Computed values

unsupported 4-cation-layer slab model of the rutile (P42/mnm) GeO2 (110) surface, (2×1) surface cell, 1 extra O in peroxide form per face per 36 Å² by r2SCAN+rVV10 (remark: not checked against measurements) → change from the bulk in the spacing between cation layers 1 and 2 (counted from the surface, mean of both faces) 0.2 %, change from the bulk in the spacing between cation layers 2 and 3 (counted from the surface, mean of both faces) 0.2 %